DFT results

[HSE] BaAuSn in Pnma: calculated band gap = 0.00 eV
[HISS] Y4Ru2Zn2BC in Pmma, m/n superlattice, m = 2, n = 2: calculated band gap = 0.00 eV
[HSE12s] ordered Cs1.5Rb0.5KAs in P3m1: calculated band gap = 0.52 eV
[HSE] Ga2VPO8 in P-4, m/n superlattice, m = 2, n = 2: calculated band gap = 5.23 eV